| crystal | system | functional | remark | result |
|---|---|---|---|---|
| monolayer WS2 | etch step O3(g) → O (on 1 S) + O2 (near the surface, with no covalent bond to it) (O3 breaking its O-O bond), 1.39 nm² cell | HSE06-D3(BJ)//r2SCAN+rVV10 | not checked against measurements; a spin crossing wasn't calculated | relative energy of the transition state, with the separated reactants as zero 0.79 eV |
| a-Zn2SiO4 | reaction Si-O + NH3 → Si-NH2 + H-O of one molecule with one Si-O bond, at one 1.61 Å bond picked as typical, with the attacked Si bonded to 4 O, and the leaving O to 1 Si and 2 Zn at angles of 108° and 143° to the bond | r2SCAN on r2SCAN+rVV10 geometries | barely checked against measurements; a learned potential made the glass; other bonds change too; probably about 0.2 eV too low, to judge by coupled cluster on molecules; the search is unsure in glasses with a metal; the attacked bond doesn't fully break | saddle-point energy (isolated molecule + pristine glass taken as zero) 2.20 eV |
| amorphous As2Se3 | reaction As-Se + H2 → As-H + H-Se of one molecule with one As-Se bond, at one 2.42 Å bond picked as typical, with the attacked As bonded to 3 Se, and the leaving Se to 2 As at an angle of 91° to the bond | rev-vdW-DF2 on r2SCAN+rVV10 geometries | barely checked against measurements; a learned potential made the glass; probably about 0.2 eV too low, to judge by coupled cluster on molecules; the attacked bond doesn't fully break | saddle-point energy (isolated molecule + pristine glass taken as zero) 1.59 eV; energy barrier relative to the most stable pre-reaction complex at the bond 1.49 eV |
| otherwise H-covered diamond(111) | reaction NH3(g) → NH2* + H* (dissociative adsorption) at two neighbouring top atoms (bare C and bare C), 0.88 nm² cell | ωB97M-V//r2SCAN+rVV10 | r2SCAN+rVV10 missed its lab check on barriers; a spin crossing wasn't calculated; a structure isn't fully relaxed; its electronic state is in doubt | ΔE‡ measured from the infinitely separated reactants 0.48 eV |
| a-Al3O3N | reaction Al-O + NH3 → Al-NH2 + H-O of one molecule with one Al-O bond, at one 1.77 Å bond picked as typical, with the attacked Al bonded to 3 O and 1 N, and the leaving O to 3 Al at angles of 112° and 114° to the bond | r2SCAN on r2SCAN+rVV10 geometries | barely checked against measurements; a learned potential made the glass; other bonds change too; probably about 0.2 eV too low, to judge by coupled cluster on molecules; the search is unsure in glasses with a metal; the attacked bond doesn't fully break; a higher saddle may lie on the way | saddle-point energy (isolated molecule + pristine glass taken as zero) 3.51 eV |
| Ge(111) terminated with one Br per outermost Ge atom | etch step (*Ge)2GeBr2 + HF(g) → (*Ge)GeBr2F + *GeH (HF breaking the Ge-Ge back bond; once the site has reacted with 1 Br2), 1.25 nm² cell | HSE06-D3(BJ)//r2SCAN+rVV10 | r2SCAN+rVV10 missed its lab check on barriers; a barrierless path may exist; a higher saddle may lie on the way; an adsorbed atom starts beneath the surface; includes the strain of a crowded layer; its electronic state is in doubt; other bonds change too; the path was followed in a higher electronic state; the saddle covers only a later part of the step | relative energy of the transition state, with the separated reactants as zero -0.38 eV |
| a-La2Si2O7 | reaction Si-O + H2 → Si-H + H-O of one molecule with one Si-O bond, at one 1.63 Å bond picked for a low transition state, with the attacked Si bonded to 4 O, and the leaving O to 1 Si and 2 La at angles of 99° and 124° to the bond | rev-vdW-DF2 on r2SCAN+rVV10 geometries | barely checked against measurements; a learned potential made the glass; other bonds change too; probably about 0.2 eV too low, to judge by coupled cluster on molecules; the search is unsure in glasses with a metal; the highest of 2 saddles; includes a lasting rearrangement of the glass; a higher saddle may lie on the way | saddle-point energy (isolated molecule + pristine glass taken as zero) 1.59 eV |
| a-GeS2 | reaction Ge-S + HBr → Ge-Br + H-S of one molecule with one Ge-S bond, at one 2.35 Å bond picked for a low transition state, with the attacked Ge bonded to 2 S, and the leaving S to 2 Ge at an angle of 83° to the bond | r2SCAN+rVV10 | barely checked against measurements; a learned potential made the glass; probably about 0.2 eV too low, to judge by coupled cluster on molecules | saddle-point energy (isolated molecule + pristine glass taken as zero) -0.17 eV |
| borosilicate glass with four B to 15 Si (modelled as Si30B8O72) | reaction Si-O + NH3 → Si-NH2 + H-O of one molecule with one Si-O bond, mean over 3 typical bonds | r2SCAN on r2SCAN+rVV10 geometries | barely checked against measurements; the glass is a bond-switching model; probably about 0.2 eV too low, to judge by coupled cluster on molecules | saddle-point energy (isolated molecule + pristine glass taken as zero) 1.76 eV |
| borophosphosilicate glass with a 3:2:14 molar ratio of boron to phosphorus to silicon (model composition Si28B6P4O75) | reaction Si-O + HBr → Si-Br + H-O of one molecule with one Si-O bond, mean over 3 typical bonds | r2SCAN on r2SCAN+rVV10 geometries | barely checked against measurements; the glass is a bond-switching model; probably about 0.2 eV too low, to judge by coupled cluster on molecules; at some sites the attacked bond doesn't fully break | saddle-point energy (isolated molecule + pristine glass taken as zero) 2.04 eV; energy barrier relative to the most stable pre-reaction complex at the bond 2.06 eV |
| amorphous SiOₓ with x = 1.75 (modelled as Si40O70) | reaction Si-Si + H2 → Si-H + H-Si of one molecule with one Si-Si bond, at one 2.33 Å bond picked for a low transition state and as typical, with the attacked Si bonded to 3 O and 1 Si, and the leaving Si to 2 O and 2 Si at angles of 103°, 113° and 114° to the bond | rev-vdW-DF2 on r2SCAN+rVV10 geometries | barely checked against measurements; the glass is a bond-switching model; other bonds change too; probably about 0.2 eV too low, to judge by coupled cluster on molecules | saddle-point energy (isolated molecule + pristine glass taken as zero) 2.41 eV; energy barrier relative to the most stable pre-reaction complex at the bond 2.51 eV |
| hydroxylated monoclinic-phase HfO2(-111) at 2.3 terminal plus 2.3 bridging OH per nm² | reaction O-H* + NbF5 → O-NbF4* + HF (first ligand exchange), 1.31 nm² cell | RPBE//r2SCAN+rVV10 | r2SCAN+rVV10 missed its lab check on barriers | energy of the activated complex with the isolated reactants taken as zero -0.52 eV; reverse activation energy relative to the adsorbed products 0.06 eV |